Relaxed structures from a DFT study of the etch step (*O)3SiF + HF(g) + HF(g) → (*O)2SiF2 + *OH + HF(g) (HF breaking the Si-O back bond, with a second HF as the proton's relay; once the site has reacted with 1 HF) on bare α-quartz SiO2(0001), closed by siloxane bridges

They can include metastable forms, forms that only their symmetry keeps from distorting, and reference structures, such as a clean host or a free molecule. Many lattices were held, and may come from another functional. Learned potentials proposed many of the starting structures, and made any amorphous part.

A slab (3 F, 17 H, 77 O and 35 Si atoms), relaxed in r2SCAN+rVV10 with the first 56 atoms held:
132
Lattice="12.8783 0 0 -6.4392 11.153 0 0 0 25" pbc="T T F"
O 4.898 0.035 6
H 0.004 0.703 6.009
O 0.299 1.628 6
H 8.283 2.296 6.009
O 8.578 3.221 6
H 3.683 3.89 6.009
O 3.978 4.815 6
H -0.916 5.483 6.009
O -0.621 6.408 6
H 7.363 7.076 6.009
O 7.658 8.001 6
H 2.764 8.669 6.009
O 3.058 9.595 6
H -1.836 10.263 6.009
H 6.634 0.006 6.192
H 2.035 1.599 6.192
H 10.314 3.192 6.192
H 5.714 4.786 6.192
H 1.115 6.379 6.192
H -3.484 7.972 6.192
H 4.794 9.565 6.192
O 7.541 0.274 6.441
O 2.942 1.867 6.441
O -1.658 3.46 6.441
O 6.621 5.053 6.441
O 2.022 6.647 6.441
O -2.578 8.24 6.441
O 5.701 9.833 6.441
Si 4.106 0.968 7.098
Si -0.493 2.562 7.098
Si 7.786 4.155 7.098
Si 3.187 5.748 7.098
Si -1.413 7.341 7.098
Si 6.866 8.935 7.098
Si 2.267 10.528 7.098
O 9.677 0.513 7.697
O 5.077 2.107 7.697
O 0.478 3.7 7.697
O 8.757 5.293 7.697
O 4.157 6.887 7.697
O -0.442 8.48 7.697
O -5.042 10.073 7.697
O -0.869 1.538 8.291
O 7.41 3.131 8.291
O 2.81 4.724 8.291
O -1.789 6.317 8.291
O 6.49 7.911 8.291
O 1.891 9.504 8.291
O -2.709 11.097 8.291
Si 10.744 0.739 8.89
Si 6.144 2.333 8.89
Si 1.545 3.926 8.89
Si -3.054 5.519 8.89
Si 5.225 7.113 8.89
Si 0.625 8.706 8.89
Si -3.974 10.299 8.89
O 10.194 4.052 9.418
O 4.711 10.437 9.444
O 6.556 0.885 9.455
O 1.947 2.469 9.456
O 5.644 5.666 9.46
O 0.972 7.248 9.493
O -3.55 8.855 9.455
O 10.157 1.578 10.14
O 5.534 3.164 10.124
O 0.978 4.749 10.146
O -3.631 6.357 10.136
O 4.621 7.944 10.128
O 0.064 9.558 10.14
O -4.576 11.132 10.138
Si 1.889 1.478 10.717
Si 10.274 3.092 10.707
Si 5.563 4.662 10.713
Si -3.617 7.858 10.716
Si 4.624 9.446 10.707
Si 0.056 11.058 10.727
Si 0.939 6.244 10.757
H -0.459 2.948 11.352
O -1.273 3.444 11.522
O 5.188 0.007 11.684
O 7.742 0.299 11.685
O 0.561 1.646 11.67
O 3.119 1.814 11.698
O 4.261 4.794 11.67
O 6.835 4.954 11.668
O -0.342 6.242 11.75
O 2.201 6.625 11.693
O 7.947 7.984 11.658
O -2.36 8.198 11.676
O 3.321 9.569 11.663
O 5.883 9.79 11.66
O 9.105 3.323 11.803
Si 7.883 0.361 13.303
Si 0.513 1.458 13.31
Si 3.26 1.906 13.316
Si 4.232 4.629 13.295
Si 6.982 5.07 13.279
Si 2.33 6.702 13.312
Si 7.914 7.813 13.281
Si -2.235 8.271 13.296
Si 3.292 9.415 13.29
Si 6.025 9.872 13.273
Si -1.283 10.995 13.31
Si 8.967 3.056 13.39
Si -0.394 6.138 13.382
O -5.817 11.042 13.634
O 8.956 1.483 13.714
O 4.287 3.071 13.697
O 7.998 6.252 13.661
O 3.359 7.866 13.706
O -1.207 9.435 13.7
O -1.759 6.836 13.847
O 6.564 8.467 13.841
O 1.955 10.088 13.849
O 3.803 0.498 13.87
O 6.425 0.621 13.94
O -0.828 2.05 13.942
O 1.799 2.199 13.938
O 7.572 3.695 13.869
O -0.293 4.632 13.929
O 2.895 5.296 13.861
O 5.532 5.345 13.923
O 0.879 6.96 13.947
O -3.692 8.57 13.918
O 4.579 10.163 13.916
O 10.11 3.781 14.292
Si -1.197 3.485 14.575
H 9.545 5.022 15.486
F -1.008 3.416 16.126
F 9.494 5.584 16.239
H -1.79 6.134 16.534
F -0.872 6.317 16.487

A slab (3 F, 17 H, 77 O and 35 Si atoms), relaxed in r2SCAN+rVV10 with the first 56 atoms held:
132
Lattice="12.8783 0 0 -6.4392 11.153 0 0 0 25" pbc="T T F"
O 4.898 0.035 6
H 0.004 0.703 6.009
O 0.299 1.628 6
H 8.283 2.296 6.009
O 8.578 3.221 6
H 3.683 3.89 6.009
O 3.978 4.815 6
H -0.916 5.483 6.009
O -0.621 6.408 6
H 7.363 7.076 6.009
O 7.658 8.001 6
H 2.764 8.669 6.009
O 3.058 9.595 6
H -1.836 10.263 6.009
H 6.634 0.006 6.192
H 2.035 1.599 6.192
H 10.314 3.192 6.192
H 5.714 4.786 6.192
H 1.115 6.379 6.192
H -3.484 7.972 6.192
H 4.794 9.565 6.192
O 7.541 0.274 6.441
O 2.942 1.867 6.441
O -1.658 3.46 6.441
O 6.621 5.053 6.441
O 2.022 6.647 6.441
O -2.578 8.24 6.441
O 5.701 9.833 6.441
Si 4.106 0.968 7.098
Si -0.493 2.562 7.098
Si 7.786 4.155 7.098
Si 3.187 5.748 7.098
Si -1.413 7.341 7.098
Si 6.866 8.935 7.098
Si 2.267 10.528 7.098
O 9.677 0.513 7.697
O 5.077 2.107 7.697
O 0.478 3.7 7.697
O 8.757 5.293 7.697
O 4.157 6.887 7.697
O -0.442 8.48 7.697
O -5.042 10.073 7.697
O -0.869 1.538 8.291
O 7.41 3.131 8.291
O 2.81 4.724 8.291
O -1.789 6.317 8.291
O 6.49 7.911 8.291
O 1.891 9.504 8.291
O -2.709 11.097 8.291
Si 10.744 0.739 8.89
Si 6.144 2.333 8.89
Si 1.545 3.926 8.89
Si -3.054 5.519 8.89
Si 5.225 7.113 8.89
Si 0.625 8.706 8.89
Si -3.974 10.299 8.89
O 10.054 4.04 9.435
O -3.53 8.859 9.45
O 6.553 0.886 9.458
O 1.901 2.457 9.466
O 5.677 5.683 9.491
O 1.038 7.274 9.494
O 4.71 10.441 9.462
O 10.14 1.566 10.148
O 5.515 3.162 10.113
O -3.625 6.37 10.134
O 4.637 7.951 10.133
O 0.045 9.555 10.135
O -4.578 11.117 10.142
O 1.112 4.798 10.157
Si 1.861 1.461 10.725
Si 10.443 3.078 10.652
Si 5.609 4.648 10.718
Si -3.612 7.868 10.711
Si 4.628 9.449 10.725
Si 0.04 11.052 10.722
Si 1.011 6.274 10.755
O -0.92 3.458 10.915
H -0.335 2.812 11.342
O 7.946 8.014 11.647
O 5.173 0.003 11.682
O 7.729 0.289 11.683
O 0.548 1.558 11.704
O 3.096 1.819 11.694
O 4.338 4.813 11.707
O 6.927 4.819 11.654
O -0.303 6.319 11.705
O 2.252 6.628 11.732
O -2.36 8.188 11.684
O 3.315 9.537 11.678
O 5.866 9.815 11.704
O 9.58 3.338 12.01
Si 7.859 0.305 13.298
Si 3.218 1.892 13.312
Si 4.306 4.585 13.321
Si 7.096 4.999 13.258
Si -0.367 6.119 13.321
Si 2.373 6.658 13.349
Si 7.912 7.822 13.266
Si -2.225 8.255 13.3
Si 3.27 9.377 13.302
Si 5.993 9.888 13.322
Si -1.309 10.993 13.306
Si 0.433 1.495 13.353
Si 9.148 2.932 13.484
O 8.028 6.253 13.609
O 8.988 1.368 13.732
O 4.287 3.022 13.695
O -0.303 4.57 13.714
O -1.214 9.435 13.708
O -0.917 2.21 13.82
O 3.372 7.842 13.758
O 6.573 8.478 13.849
O 1.898 10.016 13.829
O -5.916 11.088 13.752
O 3.767 0.478 13.859
O 6.41 0.612 13.936
O 1.766 2.207 13.936
O 7.782 3.676 13.874
O 5.654 5.212 13.946
O 2.989 5.279 13.907
O -1.707 6.833 13.857
O -3.683 8.544 13.928
O 0.91 6.874 13.979
O 4.533 10.139 13.953
O 10.167 3.538 14.691
Si -0.935 3.583 14.848
H 9.688 4.208 15.277
F -0.102 2.836 15.985
F -1.222 4.843 15.951
F 9.305 5.333 16.261
H -2.631 5.453 16.361

A slab (3 F, 17 H, 77 O and 35 Si atoms), relaxed in r2SCAN+rVV10 with the first 56 atoms held:
132
Lattice="12.8783 0 0 -6.4392 11.153 0 0 0 25" pbc="T T F"
O 4.898 0.035 6
H 0.004 0.703 6.009
O 0.299 1.628 6
H 8.283 2.296 6.009
O 8.578 3.221 6
H 3.683 3.89 6.009
O 3.978 4.815 6
H -0.916 5.483 6.009
O -0.621 6.408 6
H 7.363 7.076 6.009
O 7.658 8.001 6
H 2.764 8.669 6.009
O 3.058 9.595 6
H -1.836 10.263 6.009
H 6.634 0.006 6.192
H 2.035 1.599 6.192
H 10.314 3.192 6.192
H 5.714 4.786 6.192
H 1.115 6.379 6.192
H -3.484 7.972 6.192
H 4.794 9.565 6.192
O 7.541 0.274 6.441
O 2.942 1.867 6.441
O -1.658 3.46 6.441
O 6.621 5.053 6.441
O 2.022 6.647 6.441
O -2.578 8.24 6.441
O 5.701 9.833 6.441
Si 4.106 0.968 7.098
Si -0.493 2.562 7.098
Si 7.786 4.155 7.098
Si 3.187 5.748 7.098
Si -1.413 7.341 7.098
Si 6.866 8.935 7.098
Si 2.267 10.528 7.098
O 9.677 0.513 7.697
O 5.077 2.107 7.697
O 0.478 3.7 7.697
O 8.757 5.293 7.697
O 4.157 6.887 7.697
O -0.442 8.48 7.697
O -5.042 10.073 7.697
O -0.869 1.538 8.291
O 7.41 3.131 8.291
O 2.81 4.724 8.291
O -1.789 6.317 8.291
O 6.49 7.911 8.291
O 1.891 9.504 8.291
O -2.709 11.097 8.291
Si 10.744 0.739 8.89
Si 6.144 2.333 8.89
Si 1.545 3.926 8.89
Si -3.054 5.519 8.89
Si 5.225 7.113 8.89
Si 0.625 8.706 8.89
Si -3.974 10.299 8.89
O 6.562 0.886 9.447
O 10.231 4.054 9.398
O 5.634 5.653 9.424
O 4.725 10.436 9.438
O 1.93 2.469 9.462
O 0.911 7.24 9.518
O -3.528 8.869 9.48
O 10.142 1.568 10.125
O 5.549 3.166 10.134
O -3.625 6.359 10.137
O 4.638 7.943 10.138
O 0.083 9.567 10.143
O -4.606 11.134 10.127
O 0.977 4.745 10.152
Si 1.867 1.474 10.721
Si 10.233 3.085 10.685
Si 5.554 4.677 10.696
Si -3.593 7.856 10.73
Si 4.646 9.451 10.705
Si 0.085 11.067 10.726
Si 0.916 6.232 10.78
H -0.523 2.952 11.376
O -1.358 3.395 11.585
O 4.237 4.818 11.635
O 5.222 0.012 11.689
O 7.773 0.316 11.675
O 0.554 1.671 11.701
O 3.135 1.783 11.664
O 8.976 3.3 11.672
O 6.804 5.041 11.65
O 2.185 6.671 11.685
O 7.975 7.995 11.674
O -2.328 8.157 11.7
O 3.345 9.588 11.661
O 5.908 9.796 11.658
O -0.329 6.14 11.828
Si 7.931 0.42 13.29
Si 0.537 1.495 13.347
Si 3.311 1.909 13.273
Si 8.927 3.134 13.284
Si 4.213 4.658 13.259
Si 6.945 5.103 13.265
Si 2.332 6.744 13.301
Si 7.931 7.823 13.295
Si -2.209 8.28 13.319
Si 3.317 9.448 13.287
Si 6.051 9.893 13.269
Si -1.235 11.01 13.313
Si -0.376 6.141 13.46
O 4.318 3.097 13.638
O -5.807 11.072 13.642
O 8.994 1.565 13.67
O 7.981 6.261 13.679
O 3.373 7.895 13.7
O -1.181 9.451 13.71
O 7.493 3.688 13.79
O 2.87 5.315 13.831
O 3.853 0.519 13.868
O 6.469 0.647 13.935
O 1.865 2.216 13.9
O 5.494 5.399 13.901
O -1.72 6.874 13.934
O 6.589 8.495 13.851
O -3.671 8.575 13.932
O 2.001 10.151 13.855
O 4.608 10.188 13.914
O 10.072 4.02 13.994
O 0.893 7.029 13.953
O -0.689 2.15 14.159
O -0.236 4.734 14.205
H 9.724 4.709 14.589
Si -0.526 3.455 15.106
F 0.711 3.267 16.067
F -1.673 3.569 16.204
F 9.321 5.384 16.252
H 9.924 4.769 16.612

A slab (3 F, 17 H, 77 O and 35 Si atoms), relaxed in r2SCAN+rVV10 with the first 56 atoms held:
132
Lattice="12.8783 0 0 -6.4392 11.153 0 0 0 25" pbc="T T F"
O 4.898 0.035 6
H 0.004 0.703 6.009
O 0.299 1.628 6
H 8.283 2.296 6.009
O 8.578 3.221 6
H 3.683 3.89 6.009
O 3.978 4.815 6
H -0.916 5.483 6.009
O -0.621 6.408 6
H 7.363 7.076 6.009
O 7.658 8.001 6
H 2.764 8.669 6.009
O 3.058 9.595 6
H -1.836 10.263 6.009
H 6.634 0.006 6.192
H 2.035 1.599 6.192
H 10.314 3.192 6.192
H 5.714 4.786 6.192
H 1.115 6.379 6.192
H -3.484 7.972 6.192
H 4.794 9.565 6.192
O 7.541 0.274 6.441
O 2.942 1.867 6.441
O -1.658 3.46 6.441
O 6.621 5.053 6.441
O 2.022 6.647 6.441
O -2.578 8.24 6.441
O 5.701 9.833 6.441
Si 4.106 0.968 7.098
Si -0.493 2.562 7.098
Si 7.786 4.155 7.098
Si 3.187 5.748 7.098
Si -1.413 7.341 7.098
Si 6.866 8.935 7.098
Si 2.267 10.528 7.098
O 9.677 0.513 7.697
O 5.077 2.107 7.697
O 0.478 3.7 7.697
O 8.757 5.293 7.697
O 4.157 6.887 7.697
O -0.442 8.48 7.697
O -5.042 10.073 7.697
O -0.869 1.538 8.291
O 7.41 3.131 8.291
O 2.81 4.724 8.291
O -1.789 6.317 8.291
O 6.49 7.911 8.291
O 1.891 9.504 8.291
O -2.709 11.097 8.291
Si 10.744 0.739 8.89
Si 6.144 2.333 8.89
Si 1.545 3.926 8.89
Si -3.054 5.519 8.89
Si 5.225 7.113 8.89
Si 0.625 8.706 8.89
Si -3.974 10.299 8.89
O 10.22 4.053 9.405
O 4.712 10.435 9.439
O 6.553 0.883 9.457
O 1.93 2.476 9.465
O 5.641 5.666 9.459
O 0.979 7.244 9.486
O -3.548 8.855 9.463
O 10.171 1.584 10.14
O 5.536 3.167 10.123
O 0.932 4.749 10.143
O -3.636 6.354 10.134
O 4.621 7.945 10.129
O 0.062 9.552 10.141
O -4.579 11.132 10.129
Si 1.856 1.473 10.724
Si 10.298 3.101 10.705
Si 5.568 4.663 10.714
Si -3.625 7.854 10.721
Si 4.624 9.448 10.702
Si 0.044 11.055 10.731
Si 0.937 6.258 10.755
H -0.473 3.812 11.025
O -1.242 3.482 11.507
O 7.718 0.28 11.703
O 0.538 1.596 11.664
O 3.103 1.833 11.682
O 4.265 4.795 11.672
O 6.842 4.963 11.663
O -0.345 6.24 11.749
O 2.204 6.614 11.686
O 7.936 7.985 11.661
O -2.368 8.168 11.692
O 3.316 9.578 11.652
O 5.868 9.795 11.673
O -1.28 11.15 11.666
O 9.136 3.296 11.804
Si 7.854 0.365 13.328
Si 0.483 1.485 13.29
Si 3.233 1.913 13.3
Si 4.24 4.617 13.296
Si 6.992 5.051 13.279
Si 2.34 6.693 13.307
Si 7.901 7.806 13.285
Si -2.244 8.276 13.311
Si 3.262 9.414 13.27
Si 6.03 9.883 13.279
Si -1.313 11.008 13.296
Si 8.976 3.042 13.397
Si -0.396 6.144 13.384
O 8.97 1.459 13.683
O 4.277 3.061 13.691
O 7.987 6.249 13.667
O 3.366 7.868 13.683
O -1.226 9.451 13.699
O -5.857 11.068 13.675
O 3.762 0.495 13.846
O 7.558 3.66 13.834
O 6.554 8.475 13.845
O 1.935 10.077 13.848
O 6.387 0.639 13.923
O 1.776 2.224 13.916
O -0.302 4.649 13.945
O 2.904 5.294 13.863
O 5.539 5.332 13.923
O -1.729 6.867 13.895
O 0.89 6.958 13.941
O -3.707 8.563 13.925
O 4.558 10.169 13.924
O -0.843 2.067 13.958
O 10.104 3.768 14.278
Si -1.227 3.501 14.59
H 10.81 -0.001 15.287
F 10.68 0.476 16.095
F -0.991 3.485 16.138
H 9.041 0.632 16.341
F 8.105 0.674 16.287

A slab (3 F, 17 H, 77 O and 35 Si atoms), relaxed in r2SCAN+rVV10 with the first 56 atoms held:
132
Lattice="12.8783 0 0 -6.4392 11.153 0 0 0 25" pbc="T T F"
O 4.898 0.035 6
H 0.004 0.703 6.009
O 0.299 1.628 6
H 8.283 2.296 6.009
O 8.578 3.221 6
H 3.683 3.89 6.009
O 3.978 4.815 6
H -0.916 5.483 6.009
O -0.621 6.408 6
H 7.363 7.076 6.009
O 7.658 8.001 6
H 2.764 8.669 6.009
O 3.058 9.595 6
H -1.836 10.263 6.009
H 6.634 0.006 6.192
H 2.035 1.599 6.192
H 10.314 3.192 6.192
H 5.714 4.786 6.192
H 1.115 6.379 6.192
H -3.484 7.972 6.192
H 4.794 9.565 6.192
O 7.541 0.274 6.441
O 2.942 1.867 6.441
O -1.658 3.46 6.441
O 6.621 5.053 6.441
O 2.022 6.647 6.441
O -2.578 8.24 6.441
O 5.701 9.833 6.441
Si 4.106 0.968 7.098
Si -0.493 2.562 7.098
Si 7.786 4.155 7.098
Si 3.187 5.748 7.098
Si -1.413 7.341 7.098
Si 6.866 8.935 7.098
Si 2.267 10.528 7.098
O 9.677 0.513 7.697
O 5.077 2.107 7.697
O 0.478 3.7 7.697
O 8.757 5.293 7.697
O 4.157 6.887 7.697
O -0.442 8.48 7.697
O -5.042 10.073 7.697
O -0.869 1.538 8.291
O 7.41 3.131 8.291
O 2.81 4.724 8.291
O -1.789 6.317 8.291
O 6.49 7.911 8.291
O 1.891 9.504 8.291
O -2.709 11.097 8.291
Si 10.744 0.739 8.89
Si 6.144 2.333 8.89
Si 1.545 3.926 8.89
Si -3.054 5.519 8.89
Si 5.225 7.113 8.89
Si 0.625 8.706 8.89
Si -3.974 10.299 8.89
O 6.546 0.879 9.449
O 10.203 4.051 9.41
O 4.721 10.437 9.44
O 1.945 2.472 9.462
O 5.638 5.664 9.453
O 0.98 7.248 9.49
O -3.545 8.861 9.47
O 10.154 1.574 10.136
O 5.547 3.166 10.13
O 0.973 4.749 10.145
O -3.633 6.36 10.133
O 4.629 7.946 10.133
O 0.044 9.549 10.133
O -4.582 11.137 10.135
Si 1.886 1.48 10.723
Si 10.253 3.092 10.704
Si 5.57 4.668 10.715
Si -3.615 7.856 10.726
Si 4.636 9.449 10.702
Si 0.04 11.049 10.718
Si 0.941 6.245 10.752
H -0.473 2.974 11.341
O -1.299 3.436 11.538
O 5.176 0.002 11.679
O 7.736 0.261 11.668
O 0.565 1.655 11.684
O 3.123 1.812 11.698
O 4.264 4.793 11.669
O 6.834 4.99 11.665
O -0.34 6.249 11.747
O 2.206 6.625 11.687
O 7.95 7.989 11.669
O -2.357 8.175 11.694
O 3.334 9.581 11.659
O 5.885 9.8 11.668
O 9.062 3.322 11.766
Si 7.888 0.366 13.281
Si 0.519 1.488 13.328
Si 3.272 1.91 13.315
Si 4.246 4.629 13.294
Si 6.991 5.062 13.282
Si 2.344 6.697 13.304
Si 7.92 7.806 13.292
Si -2.226 8.27 13.313
Si 3.287 9.413 13.276
Si 6.05 9.883 13.273
Si -1.279 11.001 13.307
Si 8.963 3.06 13.37
Si -0.383 6.141 13.375
O 8.993 1.468 13.634
O 4.304 3.071 13.69
O 7.996 6.25 13.675
O 3.375 7.868 13.691
O -1.204 9.444 13.705
O -5.821 11.064 13.653
O 7.547 3.664 13.832
O 6.573 8.48 13.849
O 3.809 0.501 13.872
O 6.435 0.629 13.921
O 1.817 2.215 13.942
O -0.273 4.647 13.944
O 2.906 5.296 13.86
O 5.539 5.352 13.923
O -1.718 6.859 13.895
O 0.896 6.964 13.942
O -3.687 8.563 13.931
O 1.969 10.098 13.853
O 4.583 10.171 13.925
O -0.807 2.069 13.987
O 10.124 3.801 14.185
Si -1.232 3.518 14.571
H 4.354 11.139 15.312
F 10.707 0.431 16.142
F -1.055 3.506 16.127
H 9.467 1.546 16.37
F 8.793 2.197 16.372

A slab (3 F, 17 H, 77 O and 35 Si atoms), relaxed in r2SCAN+rVV10 with the first 56 atoms held:
132
Lattice="12.8783 0 0 -6.4392 11.153 0 0 0 25" pbc="T T F"
O 4.898 0.035 6
H 0.004 0.703 6.009
O 0.299 1.628 6
H 8.283 2.296 6.009
O 8.578 3.221 6
H 3.683 3.89 6.009
O 3.978 4.815 6
H -0.916 5.483 6.009
O -0.621 6.408 6
H 7.363 7.076 6.009
O 7.658 8.001 6
H 2.764 8.669 6.009
O 3.058 9.595 6
H -1.836 10.263 6.009
H 6.634 0.006 6.192
H 2.035 1.599 6.192
H 10.314 3.192 6.192
H 5.714 4.786 6.192
H 1.115 6.379 6.192
H -3.484 7.972 6.192
H 4.794 9.565 6.192
O 7.541 0.274 6.441
O 2.942 1.867 6.441
O -1.658 3.46 6.441
O 6.621 5.053 6.441
O 2.022 6.647 6.441
O -2.578 8.24 6.441
O 5.701 9.833 6.441
Si 4.106 0.968 7.098
Si -0.493 2.562 7.098
Si 7.786 4.155 7.098
Si 3.187 5.748 7.098
Si -1.413 7.341 7.098
Si 6.866 8.935 7.098
Si 2.267 10.528 7.098
O 9.677 0.513 7.697
O 5.077 2.107 7.697
O 0.478 3.7 7.697
O 8.757 5.293 7.697
O 4.157 6.887 7.697
O -0.442 8.48 7.697
O -5.042 10.073 7.697
O -0.869 1.538 8.291
O 7.41 3.131 8.291
O 2.81 4.724 8.291
O -1.789 6.317 8.291
O 6.49 7.911 8.291
O 1.891 9.504 8.291
O -2.709 11.097 8.291
Si 10.744 0.739 8.89
Si 6.144 2.333 8.89
Si 1.545 3.926 8.89
Si -3.054 5.519 8.89
Si 5.225 7.113 8.89
Si 0.625 8.706 8.89
Si -3.974 10.299 8.89
O 10.194 4.05 9.413
O 4.721 10.437 9.439
O 6.549 0.883 9.453
O 1.954 2.474 9.46
O 5.637 5.663 9.457
O 0.972 7.247 9.494
O -3.546 8.859 9.464
O 10.153 1.574 10.137
O 5.542 3.166 10.129
O 0.966 4.746 10.142
O -3.632 6.36 10.133
O 4.627 7.945 10.13
O 0.06 9.556 10.138
O -4.576 11.137 10.136
Si 1.891 1.481 10.72
Si 10.258 3.089 10.704
Si 5.568 4.666 10.714
Si -3.613 7.858 10.722
Si 4.638 9.45 10.704
Si 0.052 11.055 10.726
Si 0.931 6.239 10.751
H -0.475 2.948 11.353
O -1.291 3.44 11.526
O 5.184 0.002 11.683
O 7.739 0.29 11.681
O 0.568 1.66 11.676
O 3.127 1.815 11.7
O 4.261 4.79 11.676
O 6.829 4.982 11.672
O 2.214 6.602 11.674
O 7.951 7.986 11.664
O -2.355 8.182 11.686
O 3.331 9.579 11.654
O 5.894 9.794 11.66
O 9.072 3.312 11.778
O -0.336 6.246 11.758
Si 7.886 0.361 13.298
Si 0.516 1.473 13.32
Si 3.266 1.9 13.316
Si 4.253 4.621 13.294
Si 6.994 5.072 13.286
Si 2.341 6.718 13.282
Si 7.919 7.817 13.288
Si -2.227 8.265 13.307
Si 3.305 9.428 13.28
Si 6.039 9.884 13.273
Si -1.279 10.991 13.31
Si 8.966 3.06 13.377
Si -0.391 6.134 13.391
O -5.803 11.054 13.632
O 8.958 1.481 13.698
O 4.284 3.072 13.712
O 7.996 6.259 13.673
O 3.379 7.868 13.678
O -1.2 9.434 13.701
O 7.556 3.679 13.846
O 6.573 8.479 13.846
O 1.961 10.084 13.84
O 3.808 0.495 13.873
O 6.428 0.618 13.936
O 1.81 2.213 13.938
O -0.271 4.627 13.931
O 2.904 5.302 13.873
O 5.537 5.348 13.93
O -1.736 6.846 13.877
O 0.902 6.951 13.939
O -3.685 8.571 13.923
O 4.589 10.172 13.912
O -0.815 2.057 13.962
O 10.12 3.781 14.226
Si -1.222 3.499 14.573
H 2.155 4.806 15.347
F -1.031 3.432 16.125
F 1.774 4.631 16.192
F -0.339 6.179 16.445
H 0.405 5.611 16.489

A slab (3 F, 17 H, 77 O and 35 Si atoms), relaxed in r2SCAN+rVV10 with the first 56 atoms held:
132
Lattice="12.8783 0 0 -6.4392 11.153 0 0 0 25" pbc="T T F"
O 4.898 0.035 6
H 0.004 0.703 6.009
O 0.299 1.628 6
H 8.283 2.296 6.009
O 8.578 3.221 6
H 3.683 3.89 6.009
O 3.978 4.815 6
H -0.916 5.483 6.009
O -0.621 6.408 6
H 7.363 7.076 6.009
O 7.658 8.001 6
H 2.764 8.669 6.009
O 3.058 9.595 6
H -1.836 10.263 6.009
H 6.634 0.006 6.192
H 2.035 1.599 6.192
H 10.314 3.192 6.192
H 5.714 4.786 6.192
H 1.115 6.379 6.192
H -3.484 7.972 6.192
H 4.794 9.565 6.192
O 7.541 0.274 6.441
O 2.942 1.867 6.441
O -1.658 3.46 6.441
O 6.621 5.053 6.441
O 2.022 6.647 6.441
O -2.578 8.24 6.441
O 5.701 9.833 6.441
Si 4.106 0.968 7.098
Si -0.493 2.562 7.098
Si 7.786 4.155 7.098
Si 3.187 5.748 7.098
Si -1.413 7.341 7.098
Si 6.866 8.935 7.098
Si 2.267 10.528 7.098
O 9.677 0.513 7.697
O 5.077 2.107 7.697
O 0.478 3.7 7.697
O 8.757 5.293 7.697
O 4.157 6.887 7.697
O -0.442 8.48 7.697
O -5.042 10.073 7.697
O -0.869 1.538 8.291
O 7.41 3.131 8.291
O 2.81 4.724 8.291
O -1.789 6.317 8.291
O 6.49 7.911 8.291
O 1.891 9.504 8.291
O -2.709 11.097 8.291
Si 10.744 0.739 8.89
Si 6.144 2.333 8.89
Si 1.545 3.926 8.89
Si -3.054 5.519 8.89
Si 5.225 7.113 8.89
Si 0.625 8.706 8.89
Si -3.974 10.299 8.89
O 6.544 0.878 9.449
O 10.211 4.053 9.415
O 4.716 10.438 9.442
O 1.94 2.473 9.464
O 5.637 5.662 9.452
O 0.989 7.244 9.471
O -3.546 8.863 9.476
O 10.147 1.574 10.133
O 5.546 3.165 10.13
O 0.964 4.746 10.143
O -3.627 6.36 10.135
O 4.627 7.945 10.13
O 0.057 9.547 10.141
O -4.589 11.139 10.132
Si 1.877 1.479 10.724
Si 10.236 3.087 10.702
Si 5.561 4.667 10.713
Si 0.941 6.248 10.734
Si -3.617 7.857 10.734
Si 4.63 9.448 10.705
Si 0.044 11.051 10.723
H -0.495 2.995 11.36
O -1.338 3.419 11.579
O 7.735 0.286 11.673
O 0.555 1.663 11.689
O 3.115 1.811 11.697
O 4.252 4.791 11.664
O 6.821 4.989 11.671
O -0.355 6.265 11.709
O 2.197 6.622 11.679
O 7.937 7.976 11.664
O -2.374 8.184 11.715
O 3.323 9.571 11.655
O 5.886 9.799 11.661
O -1.261 11.15 11.681
O 9.029 3.306 11.751
Si 7.875 0.356 13.289
Si 0.521 1.467 13.331
Si 3.268 1.903 13.312
Si 8.927 3.057 13.349
Si 4.225 4.629 13.289
Si 6.968 5.077 13.286
Si -0.399 6.157 13.333
Si 2.33 6.702 13.297
Si 7.902 7.811 13.289
Si -2.248 8.269 13.343
Si 3.29 9.418 13.281
Si 6.022 9.879 13.275
Si -1.287 10.987 13.309
O -5.822 11.049 13.643
O 8.947 1.483 13.685
O 4.292 3.072 13.689
O 7.982 6.254 13.68
O 3.358 7.865 13.691
O -1.206 9.433 13.705
O 7.532 3.68 13.844
O 6.551 8.471 13.842
O 1.95 10.085 13.839
O 3.8 0.494 13.866
O 6.421 0.621 13.927
O 1.813 2.205 13.946
O -0.277 4.65 13.885
O 2.881 5.293 13.851
O 5.515 5.355 13.925
O -1.749 6.827 13.866
O 0.874 6.965 13.924
O -3.713 8.57 13.936
O 4.573 10.17 13.911
O -0.794 2.061 14.021
O 10.098 3.787 14.177
Si -1.24 3.529 14.491
F -1.097 3.611 16.081
F -1.964 8.191 16.365
H -2.047 7.307 16.656
H -1.797 4.949 16.927
F -2.243 5.71 17.241
